Crystal & System & Theory & Remark & Shift in bulk-based ionization potential from the bare-slab value (averaged over both surfaces) [eV] \\
\hline
free-standing (111) slab of monoclinic (P21/c) ZrO2 with 5 cation layers & with 6 H2O taken up on each face per 49 Å² cell & one-shot HSE06 on r²SCAN+rVV10 orbitals and geometries & not checked against measurements; some molecules are loosely bound and turn easily; sensitive to the arrangement of H & -1.02 \\